Computed values

At the PBEsol level, Ba$_{2}$SiGe (Amm2) (remark: doubtful) shows an average v$_{F}$ of 2.850 10⁵ m/s.
At the PBEsol level, MgZr$_{3}$ (I4/mmm) (biaxial ε$_{∥}$ = -1.5%, (001) plane) shows an average v$_{F}$ of 2.828 10⁵ m/s, an E(ε) − E(0) of 4.992 meV/atom and a mean biaxial stress (tension positive) of -2.456 GPa.
At the PBEsol level, AuInAg$_{2}$ (P4mm) (remark: doubtful) shows an average v$_{F}$ of 10.31 10⁵ m/s.
According to PBEsol, CaTiIr2 (P4/mmm) (remark: doubtful) has an average v$_{F}$ of 5.980 10⁵ m/s.